| Formula | Symmetry | System | Theory | Result | lab value |
|---|---|---|---|---|---|
| BiO3Sr | R-3 | - | r²SCAN | weighted surface energy of the Wulff shape 0.67 J m-2; flatness of the minimum-surface-energy crystal shape 1; elongation of the crystal's equilibrium form 1.04; sphericity (Wulff construction) 0.95; formation energy ΔEf for a 5 nm crystallite -1.890 eV/atom | - |
| GeIn2P4Zn | I-42m | (1 0 2)-oriented surface | r2SCAN+rVV10 | specific surface energy 0.91 J m-2 | - |
| K4Mg3Rb2Se6Si3Te6 | P-421m | (1 1 0)-oriented surface | HSE06, as a correction to r2SCAN+rVV10 | HSE06 depth of the valence band maximum below the vacuum level 4.03 eV; electron affinity χ calculated with HSE06 1.79 eV | - |
| Gd7HfO32SiV7 | Fmm2 | (1 1 0)-oriented surface | r²SCAN | specific surface energy 2.26 J m-2 | - |
| ScMoO3 | R3c | - | r2SCAN+U | D_calc 5.27 g cm⁻³; formation energy with respect to competing phases 28 meV atom⁻¹ | - |
| zavaritskite (BiFO) | - | (0 0 1)-oriented surface | r2SCAN+D4 | specific surface energy 0.34 J m-2 | - |
| Ca2CuAlO3S | P4/nmm | (203) surface | r²SCAN | specific surface energy 1.02 J m-2 | - |
| Mg2Ta2Mo3N8 | Cmc21 | (110) surface | GGA-PBEsol | specific surface energy 2.55 J m-2 | - |
| Ta3Co2Au2 | I4/mmm | - | r²SCAN | magnetic moment 0.00 Bohr magnetons per atom | - |
| GaLa7N4 | P4/mmm | - | r²SCAN | volume 23.2 A^3/atom | - |
| BaPt3Sc | P-3m1 | - | r2SCAN+rVV10 | D_calc 12.10 g cm⁻³; formation energy with respect to competing phases 170 meV atom⁻¹; cohesive energy (E_coh) 5.86 eV/atom; density of states at the Fermi level 0.62 per eV per atom | - |
| HfAl2 | I41/amd | (118) surface | r²SCAN | specific surface energy 1.78 J m-2 | - |
| CsIr4Al3Sn | P4/nmm | - | r2SCAN+rVV10 | volume 18.8 A^3/atom | - |
| BaIrSr | F-43m | - | r2SCAN+rVV10 | magnetic moment 0.00 Bohr magnetons per atom | - |
| Co2O3 | I41/amd | - | r2SCAN+U | D_calc 5.62 g cm⁻³; formation energy with respect to competing phases 81 meV atom⁻¹ | Co2O3 (phase not stated): density = 5.18 g/cm³ (288 to 298 K) |
| CdMg2Te3 | Pnnm | - | r2SCAN+rVV10 | D_calc 4.44 g cm⁻³; cohesive energy (E_coh) 2.90 eV/atom | - |